Simulation summary

crystal; symmetry; case; functional; result
YGaCl; P-3m1; -; r2SCAN+rVV10; magnetic moment per atom 0.00 μB/atom
CaIr2Ge2; I4/mmm; -; r2SCAN+rVV10; magnetic moment per atom 0.00 μB/atom
beta-Ga2O3; -; Be_Ga center; r2SCAN, against HSE06's band edges; "acceptor CTL w.r.t. VBM 1.57 eV; ionization energy of the deepest defect level, measured from the nearer band edge 1.57 eV"
Y2MgIr2; Immm; -; DFT-r2SCAN; E_form -0.80 eV per atom
Mg26NiO27; Fm-3m; -; DFT-r2SCAN; theoretical bandgap 3.40 eV
(20-23)-oriented ω-WB2 surface; -; -; r2SCAN+rVV10; E_surf 2.94 J m⁻²
Na7Lu8AgS16; R-3m; no spin; DFT-HSE06; theoretical bandgap 3.23 eV
(111)-oriented Li2RhIn surface; F-43m; -; r2SCAN+rVV10; E_surf 1.03 J m⁻²